First-principles data

Q: What does r2SCAN give for BiMnSbO6 (P312)?
A: The heat of formation is -1.36 eV atom⁻¹.

Q: What does PBEsol give for C5Ge3Si2 (R3m)?
A: The heat of formation is 0.47 eV atom⁻¹.

Q: What does HSE06 give for Ti4Si3GeTe4 (I-42m) (remark: doubtful: it includes the strain energy of another functional's geometry)?
A: The heat of formation is -0.66 eV atom⁻¹.

Q: What does r2SCAN give for Ag2Au2Ca (I4/mmm)?
A: The heat of formation is -0.40 eV atom⁻¹.

Task: estimate the PBEsol result for AuIn2ScO6 (P-1).
Answer: heat of formation -1.72 eV atom⁻¹

Q: What does PET-OMAD-S (machine-learned potential) give for V2Nb5 (R-3m)?
A: The heat of formation is 0.05 eV atom⁻¹.

Task: estimate the PBEsol result for Ga3AlMn4La2C2 (I4mm).
Answer: heat of formation -0.38 eV atom⁻¹

Task: estimate the r2SCAN+rVV10 result for quaternary Heusler SnNiCoMn (F-43m).
Answer: heat of formation -0.27 eV atom⁻¹

Task: estimate the MACE-MPA-0 (machine-learned potential) result for AlGaLa (C2/m).
Answer: heat of formation -0.58 eV atom⁻¹

Task: estimate the PBEsol result for RuGe2Al6 (P-62m).
Answer: heat of formation -0.22 eV atom⁻¹

Q: What does vdW-DF-cx give for Re3Ir (Pm-3m)?
A: The heat of formation is -0.10 eV atom⁻¹.

Task: estimate the r2SCAN result for AlInGa2S4Se2 (P1).
Answer: heat of formation -0.86 eV atom⁻¹